Simulation summary

With LC-ωPBE-D3(BJ)/SMD//B3LYP-D4, we obtain for HO2⁻-mediated Ge–Ge bond oxidation of the Ge model cluster GeF3–GeH3 in water (multistep oxidation in 1 M etchant with 3 extra explicit solvent waters) (remark: this method missed its lab check) a relative Gibbs energy of intermediate 5 (adduct, 25 °C, separated reactants = 0) of 13.2 kJ mol⁻¹, a Gibbs energy of the sixth transition state relative to the separated reactants (Ge-O forms, Ge-Ge breaks and Ge-O breaks, 25 °C) of 32.9 kJ/mol, a Gibbs energy of the sixth intermediate relative to the separated reactants (with the bond broken and nothing in its place, 25 °C) of -39.6 kJ/mol, a Gibbs energy of the seventh transition state relative to the separated reactants (Ge-O forms, O-O breaks and H transfer, 25 °C) of 67.5 kJ/mol and a Gibbs energy ΔG of the post-reactive complex relative to the reactants at infinite separation (25 °C) of -432.9 kJ mol⁻¹. Calculations on the aqueous reaction Si(NH2)F2-NH2 + HF + H3O⁺ (Si–N cleavage, silicon nitride cluster model) (3 extra explicit H2O, [preassociated etchant] = 1 M, associative mechanism) with PBE0-D3(BJ)/SMD//B3LYP-D4 (remark: this method missed its lab check) yield a relative Gibbs energy of intermediate 5 (adduct, 25 °C, separated reactants = 0) of -118.6 kJ mol⁻¹, a G(TS5, Si–N cleavage) − G(separated reactants) at 25 °C of -57.1 kJ mol⁻¹ and a Gibbs energy ΔG of the post-reactive complex relative to the reactants at infinite separation (25 °C) of -139.8 kJ mol⁻¹.